DFT results

bare silicon (001) wafer surface, 2×1 reconstructed, reaction GeH3Cl(g) → GeH3* + Cl* (dissociative adsorption; the two halves go to facing atoms of two dimer rows) at whichever two nearby dimer atoms give the lowest path (bare Si and bare Si), 2.36 nm² cell | HSE06-D3(BJ)//r2SCAN+rVV10 (remark: r2SCAN+rVV10 missed its lab check on barriers; a state with two lone dangling bonds may have a lower, spin-polarized form; the saddle may be that of another motion) | activation barrier from the adsorbed state: 0.03 eV | apparent activation energy (TS relative to the separated reactants): -0.75 eV | activation energy for the back reaction: 1.75 eV | max(E_j − E_i) over all states i and later states j of the reaction path: 0.03 eV
Si(001)-(2×1):H surface, apart from the reacting sites, reaction SiH3Cl(g) → SiH3* + Cl* (dissociative adsorption) at neighbouring atoms of two dimers in one row (bare Ge and bare Ge), 2.36 nm² cell | HSE06-D3(BJ)//r2SCAN+rVV10 (remark: r2SCAN+rVV10 missed its lab check on barriers) | activation barrier from the adsorbed state: 0.08 eV | apparent activation energy (TS relative to the separated reactants): -0.45 eV | activation energy for the back reaction: 1.66 eV | max(E_j − E_i) over all states i and later states j of the reaction path: 0.08 eV
methylated amorphous SiO2 (a model of SiOCH), with 2.8 Si-CH3 and 1.4 OH per nm², reaction O-H* + Si2Cl6 → O-SiCl3* + SiHCl3, 1.45 nm² cell | rev-vdW-DF2//r2SCAN+rVV10 (remark: r2SCAN+rVV10 missed its lab check on barriers; one patch of a glass that a learned potential made; the slab may have a lower form) | E_a from the adsorbed state: 1.54 eV | apparent barrier (transition state vs. separated reactants): 1.05 eV
amorphous Al2O3 with 7.2 OH per nm², reaction C2H5S* → C2H4 + S* + H* at a full inhibitor layer of ethanethiol (bound by EtSH + OH* → C2H5S* + H2O; 4.5 per nm²), 1.11 nm² cell | HSE06-D3(BJ)//r2SCAN+rVV10 (remark: r2SCAN+rVV10 missed its lab check on layers' densities and losses; one patch of a glass that a learned potential made; the slab has a lower form) | energy barrier to reaction: 2.42 eV | heat of reaction at the DFT energy level (ΔE), to adsorbed products: 1.86 eV | E_rxn, separated final state: 2.10 eV | energy cost of desorbing the volatile by-product: 0.25 eV
a-HfO2 with a surface OH coverage of 6.7 per nm², reaction O-H* + BuCHCH2 → O-(BuCHCH2·H)* (BuCHCH2 = 1-hexene), 1.19 nm² cell | rev-vdW-DF2//r2SCAN+rVV10 (remark: r2SCAN+rVV10 missed its lab check on barriers; one patch of a glass that a learned potential made) | E_a from the adsorbed state: 1.57 eV | apparent barrier (transition state vs. separated reactants): 0.84 eV
β-Si3N4(0001) with 6.0 OH and 6.0 NH per nm², reaction Hacac → acac* + H* (by O-H scission, opening one of the surface's Si-N bonds; Hacac = acetylacetone (enol)), 1.50 nm² cell | optB88-vdW//r2SCAN+rVV10 (remark: r2SCAN+rVV10 missed its lab check on barriers; the slab has a lower form) | E_a from the adsorbed state: 1.99 eV | apparent barrier (transition state vs. separated reactants): 1.09 eV
bare W(110) slab, reaction Hf(OtBu)4 → Hf(OtBu)3* + OtBu* (Hf(OtBu)4 = tetrakis(tert-butoxo)hafnium) at a full inhibitor layer of 3-hexyne (bound by hexyne → C6H9* + ½ H2; 3.4 per nm²), less one molecule per cell,, 1.48 nm² cell | optB88-vdW//r2SCAN+rVV10 (remark: not checked against measurements; its electronic state is in doubt) | E_a from the adsorbed state: 2.89 eV
bare anatase TiO2 (101) slab, reaction MoO2Cl2 → MoO2Cl* + Cl* (dissociative adsorption), 1.16 nm² cell | rev-vdW-DF2//r2SCAN+rVV10 (remark: r2SCAN+rVV10 missed its lab check on barriers; a lower path may exist) | activation barrier from the adsorbed state: 0.14 eV | apparent activation energy (TS relative to the separated reactants): -0.92 eV | activation energy for the back reaction: 0.48 eV | max(E_j − E_i) over all states i and later states j of the reaction path: 0.14 eV
m-ZrO2(-111) hydroxylated with 4.5 bridging OH nm⁻², reaction O-H* + Hf(MeCp)2Me2 → O-Hf(MeCp)2Me* + CH4 (Hf(MeCp)2Me2 = dimethylbis(methylcyclopentadienyl)hafnium), 1.33 nm² cell | HSE06-D3(BJ)//r2SCAN+rVV10 (remark: r2SCAN+rVV10 missed its lab check on barriers; a lower path may exist) | E_a from the adsorbed state: 0.43 eV | apparent barrier (transition state vs. separated reactants): -0.93 eV
bare Cu(111) slab, reaction AlCl3 → AlCl2* + Cl*, 0.88 nm² cell | rev-vdW-DF2//r2SCAN+rVV10 (remark: r2SCAN+rVV10 missed its lab check on barriers) | E_a from the adsorbed state: 0.21 eV | apparent barrier (transition state vs. separated reactants): -1.02 eV
Ge(100) (2×1) reconstructed surface with every dimer atom capped by one H, reaction Ge-H* + BCl3 → Ge-Cl* + BHCl2, 1.28 nm² cell | r2SCAN+rVV10 (remark: this method missed its lab check on barriers) | E_a from the adsorbed state: 0.46 eV | apparent barrier (transition state vs. separated reactants): 0.17 eV